DFT results

crystal  space group  system  theory  remark  result  lab value
triclinic CaNaO₉Sb₃  P-1  -  DFT (r2SCAN)  -  E_form -1.9 eV/atom  -
zinc-doped GaSb with a dopant concentration of 10^17.8 cm⁻³, annealed at 400 °C after growth at 700 °C, an anion share of 0.8 and a hydrogen partial pressure of 10^−1 bar  -  -  VASP (PBEsol with hybrid band edges)  -  log10 of the hole concentration in cm⁻³ 18.30; log10 of the compensating charge concentration in cm⁻³ 15.54; log10 of the solubility limit in cm⁻³ 20.44; dopant chemical potential relative to saturation -1.03 eV  -
trigonal ordered PbI₁.₅Br₀.₅  P3m1  -  r2SCAN+rVV10  -  density ρ 5.99 g/cm^3; ΔE vs. competing phases 12 meV/atom; cohesive energy (E_coh) 2.81 eV/atom  -
triclinic H₅N₅Th₄  P1  -  r2SCAN+rVV10  -  density ρ 8.67 g/cm^3; ΔE vs. competing phases 43 meV/atom; cohesive energy (E_coh) 5.67 eV/atom  -
orthorhombic CuLuSe₃Sr  Cmcm  -  r2SCAN+rVV10  -  density ρ 6.68 g/cm^3; ΔE vs. competing phases -36 meV/atom; cohesive energy (E_coh) 4.89 eV/atom  -
monoclinic ordered Ge₀.₁Si₀.₉C  Cm  -  DFT (r2SCAN)  -  density ρ 3.53 g/cm^3; ΔE vs. competing phases 45 meV/atom; cohesive energy (E_coh) 6.33 eV/atom  -
three-coordinated O vacancy next to the Sc dopant in the polar phase of HfO₂ (Δμ(O) = −2 eV)  -  -  VASP (PBEsol, Makov-Payne)  -  first-electron trap depth 1.46 eV; defect relaxation energy for the first captured electron 0.993 eV; E_binding 0.926 eV  -
AlAc4Te3  Pm-3m  -  r2SCAN+rVV10  -  V/N 37 Å³ per atom  -
tetragonal Ni₂P₂Tb  I4/mmm  H interstitial (Hᵢ)  DFT (r2SCAN)  4f moments left out  E_bind (single H interstitial) -1.19 eV; relaxation volume of one H interstitial 4.0 Å³; M_tot(host cell + one H atom) − M_tot(host cell) 0.00 μ_B  -
orthorhombic AgPdSr₂  Amm2  -  DFT (r2SCAN)  -  E_form -0.5 eV/atom  -
hexagonal GeLaLi  P-62m  -  DFT (PBE)  -  E_form -0.7 eV/atom  -
CN|Ge2|H at −2.5% strain with 6×10¹² electrons per cm²  -  -  Ours   (LDA, rigid bands)  -  Stark-effect gap shift ΔE_g 11 meV; V_G -2.96 V; capacitance-equivalent SiO₂ thickness 2.24 nm  -
orthorhombic Ni₆PRu₂Th₂(010)  Amm2  -  RPBE  -  E_a(N₂(g) dissociative adsorption, RPBE) 0.01 eV; dissociation barrier of adsorbed N₂ (RPBE) 1.06 eV; DFT-RPBE transition state energy for dissociative chemisorption of N₂ -0.45 eV; RPBE E_ads(N₂, molecular) -1.52 eV; final-state energy E_FS for N₂ dissociation (adjacent fragments, RPBE) -1.38 eV  -
Ga-doped Si with a doping level of 10^18 cm⁻³ and a growth temperature of 1000 °C  -  -  VASP (PBEsol)  -  log10 of the hole concentration in cm⁻³ 17.91  -
GaAs, doped with 10^20.48 cm⁻³ Be, grown at 900 °C with anion share 0.72  -  -  HSE (33% exact exchange) defect energies in mass action  in holes, at the solubility limit  common logarithm of the doping limit per cubic centimetre 19.86  -
silicon face of cubic (3C) SiC(111) with bromine on two thirds of the sites and NC on the rest  -  -  VASP (PBE)  counted from the hydrogen-terminated face  surface stress change Δτ -7.16 N/m  -
TiN: the TiN(001) surface with 1 C, 1 O and 2 H added, and 1 Ti removed, structure e1f9be  -  -  Ours   (PBEsol)  -  net change in energy since the start -0.56 eV  -
CsY2Te3  P-3m1  (01-12) surface  DFT (PBE)  -  γ_surf 0.2 J m-2  -
ZrCuAu2  Fm-3m  -  DFT (r2SCAN)  -  net magnetization 0.0 Bohr magnetons per atom  -
hexagonal BaGa₂O₄  P6₃22  -  DFT (r2SCAN)  -  density ρ 5.08 g/cm^3; ΔE vs. competing phases 29 meV/atom; cohesive energy (E_coh) 5.15 eV/atom  -
orthorhombic Lu₂Pt  Pnma  -  DFT (r2SCAN)  -  net magnetization 0.0 Bohr magnetons per atom  -
h-BN  -  -  hybrid DFT (HSE06)  -  computed band gap E_g 5.5 eV  band gap = 6.4 eV (hexagonal, approximate)
tetragonal Ba₃P₄Rb₆S₁₆  P-4  -  r2SCAN+U ΔSCF, scaled to measurement  -  est. lowest Eu(II) 4f-to-5d transition energy in absorption 2.61 eV  -
silicon–germanium containing 25% germanium and 10^19.6 aluminum atoms/cm³, annealed at 300 °C following growth at 900 °C in a hydrogen ambient of 10^−1 bar  -  -  Ours   (r2SCAN)  -  log10 of the hole concentration in cm⁻³ 19.60; acceptor level measured from the valence-band edge 0.0268 eV; dopant chemical potential relative to saturation -0.111 eV  -
tetragonal NaPo₂Y  I4₁/amd  -  r2SCAN+rVV10  -  density ρ 6.69 g/cm^3; ΔE vs. competing phases 45 meV/atom; cohesive energy (E_coh) 3.84 eV/atom  -
SrCrO4  P21/c  -  G0W0@r2SCAN  -  computed G₀W₀ quasiparticle band gap 5.28 eV  band gap = 2.44 eV
triclinic Al₂S₄Zn  P1  -  hybrid DFT (HSE06)  -  computed direct gap E_g^dir 3.47 eV  -
orthorhombic Cu₄Nd₃Si₄  Immm  -  DFT (r2SCAN)  -  E_form -0.6 eV/atom  -
SrAl2S4  Cccm  -  a calculation of Eu²⁺'s light (r2SCAN+U ΔSCF and a learned potential's force constants)  -  FWHM of the Eu²⁺ emission band at 300 K 150 meV  -
monoclinic Ba₁₆Mn₁₆O₄₁  C2/m  neutral O vacancy (V_O), under oxygen-rich conditions  r2SCAN+U  -  formation enthalpy 1.4 eV  -
tetragonal Re₂Si₂V  P4/mmm  -  DFT (r2SCAN)  -  density ρ 11.97 g/cm^3; ΔE vs. competing phases 61 meV/atom; cohesive energy (E_coh) 6.21 eV/atom; density of states at the Fermi level 0.48 per eV per atom  -
orthorhombic P₆S₂Si₇  Immm  -  DFT (r2SCAN)  -  density ρ 2.03 g/cm^3; ΔE vs. competing phases 36 meV/atom; cohesive energy (E_coh) 4.19 eV/atom  -